At the DFT-HSE06 level, Mn$_2$FeNi in #119 shows a density of states within about 0.2 eV of the Fermi level of 0.273 states/eV per atom, a spin polarisation near the Fermi level of -24.76 % and a largest spin moment on one atom of 3.648 μB.
At the SCAN+rVV10 level, Cu$_8$P in #139 shows a density of states within about 0.2 eV of the Fermi level of 0.306 states/eV per atom.
According to HISS, the (11$\bar{2}$0) surface of CoAuIn$_3$ in #156 (d$_{slab}$ = 9.0 Å) has a density of states within about 0.2 eV of the Fermi level of 0.380 states/eV per atom.
According to PBEsol+SOC, the (10$\bar{1}$0) surface of UCoAl in #189 (d$_{slab}$ = 5.6 Å) has a density of states within about 0.2 eV of the Fermi level of 1.775 states/eV per atom, a largest spin moment on one atom of 1.756 μB and a largest orbital moment on one atom, in size of 2.130 μB.